[HSE06] B1 MgO, hydrogen at an interstitial site neighboring hydrogen at an interstitial site (Hᵢ–Hᵢ), charge +1, spin 1/2, about D2h symmetry, nucleus: Mg with 6 O at 2.06 to 2.14 Å and 1 H at 2.31 Å, 2.14 Å from the atom with the most spin, mean of 4 alike (remark: this charge is never the stable one; the isotropic part lacks core polarization): ²⁵Mg isotropic hyperfine coupling constant = 0.98 MHz, ²⁵Mg axial hyperfine parameter b (A∥ = a + 2b) = -0.15 MHz